Mo on the Al site at the (112)[1-10] symmetric tilt grain boundary in θ-CuAl2, most compressed Al substitutional site, solute coverage 1/0.83 nm⁻²; r2SCAN (remark: not checked against measurements); segregation energy from a substitutional site in bulk CuAl2 (negative if bound) 0.11 eV